VInBiF₆ [P3] by mBJ -> largest atomic spin magnetic moment 2.765 Bohr magnetons
InGaAl₂Sb₄ [Cm] by WC -> heat of formation -0.12 eV/atom
silicon carbide (SiC) [P4₂/mnm], (001) plane strained biaxially by +1.6% by WC -> computed band gap 1.98 eV [measured: unstrained SiC (phase not stated): band gap = 3.0 eV (indirect)]
Ag₂CuTaTe₄ [P4̄2m] by vdW-DF2 -> Debye temperature from elastic constants 126.3 K
Ru3CuAl2 [P4/mmm] by HSE (remark: without LO-TO splitting) -> highest optical phonon frequency at Γ 321 1/cm
KHI₂ [I4/mcm], (001) plane strained biaxially by +1.5% by GGA-PBEsol -> softest optical mode frequency at q = 0 (negative if unstable) 26.80 1/cm, ε∞ (isotropic average) 3.610, directionally averaged long-wavelength refractive index 1.900, birefringence (ne − no) -0.294
Ti₃WAl₂ [P3̄m1] by PET-MAD-S 1.6 (machine-learned potential) -> arithmetic mean of the Voigt and Reuss shear moduli 62.81 GPa, Young's modulus (Voigt–Reuss–Hill average) 163.7 GPa, elastic tensor component C11 241.6 GPa, elastic tensor component C12 88.20 GPa, elastic tensor component C13 89.65 GPa, elastic tensor component C33 230.7 GPa
Zr₂SnS₂Se₄ [P3m1], +2.4% [112̄0] uniaxial strain by MACE-MPA-0+D3(BJ) (machine-learned potential) -> softest optical mode frequency at q = 0 (negative if unstable) 15.91 1/cm
AsS₂ [C2/m] by HSE06+D3(BJ) -> computed band gap 1.55 eV
YCu4Ga2 [I4/mmm] by r²SCAN+SOC -> heat of formation -0.29 eV/atom
CaZnOTe [P6₃mc] by PBEsol+U -> mean atomic volume 20.7 Å^3/atom
Cu₃VSSe₃ [R3m] by r²SCAN -> hole eff. mass (directional harmonic avg.) 0.597 m_0
NaKS [F4̄3m] by PET-OMAD-S (machine-learned potential) -> isotropic aggregate VP 4.319 km s⁻¹, transverse acoustic velocity vT in polycrystalline form 2.126 km s⁻¹, Debye temperature from elastic constants 233.3 K
MgZnS₂ [P3m1], +1% [11̄00] uniaxial strain by r²SCAN -> mean atomic volume 21.2 Å^3/atom
ScIrCo₄ [F4̄3m] by DFT-LDA -> D(E) averaged from about 0.2 eV below to about 0.2 eV above EF 1.127 states/eV per atom, spin polarization near the Fermi level -64.43 %, largest atomic spin magnetic moment 1.546 Bohr magnetons
Y₂InAlS₆ [R3] by MACE-MPA-0+D3(BJ) (machine-learned potential) -> elastic tensor component C44 20.21 GPa, Hill-averaged Poisson ratio 0.371, isotropic aggregate VP 5.149 km s⁻¹, transverse acoustic velocity vT in polycrystalline form 2.332 km s⁻¹, Debye temperature from elastic constants 280.2 K